Computed values

Task: estimate the r2SCAN result for a Cl dopant on an As site in gallium arsenide (GaAs).
Answer: d_min(Cl–Ga), q = +2 2.56 Å, Cl dopant offset from the lattice site at q = +2 0.17 Å, d_min(Cl–Ga), q = 0 2.43 Å and Cl dopant offset from the lattice site at q = 0 0.89 Å